Simulation summary

LaSn3(110) (Pm-3m)/CuPN2(110) (I-42d) interface by r2SCAN+rVV10 => shortest film–substrate distance 2.15 angstrom, interfacial dipole energy -1.96 eV